Computed values

dimolybdenum nitride [I4₁/amd] (-1% biaxial strain in the (001) plane) was studied in PET-OMat-S (machine-learned potential), where its energy relative to the unstrained cell equals 4.112 meV/atom and its mean in-plane stress, positive in tension equals -5.652 GPa. ZnPtNbY [Pm] (-1% biaxial strain in the (001) plane) was studied in CHGNet 0.3.0 (machine-learned potential) (remark: doubtful: it relaxed to a cell whose proportions differ from the given one's by over 8%), where its energy relative to the unstrained cell equals 1.358 meV/atom and its mean in-plane stress, positive in tension equals -1.204 GPa. Si₃CGe₂ [P3m1] (-1.5% biaxial strain in the (10-10) plane) was studied in PET-OMAD-S (machine-learned potential), where its energy relative to the unstrained cell equals 5.285 meV/atom and its mean in-plane stress, positive in tension equals -3.238 GPa. Ge3Si3N8 [Cc] (-1% biaxial strain in the (100) plane) was studied in PET-OMAD-S (machine-learned potential), where its energy relative to the unstrained cell equals 2.712 meV/atom and its mean in-plane stress, positive in tension equals -3.791 GPa.